Computed values

Pt2 Te5 Y2 (P-1) by r2SCAN+rVV10 → total magnetic moment per atom 0.0 μB per atom
Ag2 As4 Si1 Zn3 (Pmma) by r2SCAN+rVV10 → cell volume per atom 20 Å3/atom
Ba1 C2 W1 (Pnma) by r2SCAN+rVV10 → computed energy gap 0.0 eV
Ge4 Mn3 Ni24 Sb1 (Pm-3m) by r²SCAN → maximum on-site magnetic moment 3.63 Bohr magnetons, saturation magnetic polarisation Js 0.64 T, unsigned degree of spin polarisation at EF 28 %, energy gain of the FM state over the most stable alternative spin configuration 163.4 meV per magnetic atom
Mn3 Ti1 V1 Zr1 (R3m) by PBEsol+DMFT at 600 K with a fixed double counting, paramagnetic → band gap of the paramagnetic state from DMFT 0.0 eV, m*/m_DFT from DMFT 2.10, DMFT electronic specific heat coefficient per formula unit 50.2 mJ/(mol K²), largest instantaneous local magnetic moment along one axis from DMFT 2.40 Bohr magnetons, largest long-time local moment (z component, paramagnetic DMFT) 1.10 Bohr magnetons
Ca1 O3 Sc2 (P-3m1) by the RPA on formation and cohesion (on r2SCAN's orbitals) → RPA-calculated E_form -3.07 eV/atom, E_coh (RPA) 5.87 eV/atom
S4 Sc3 (C2/m) by r²SCAN → cell volume per atom 21 Å3/atom
Ru3S5F2 (Pca21) by r2SCAN+rVV10 → ΔHf -1.0 eV/atom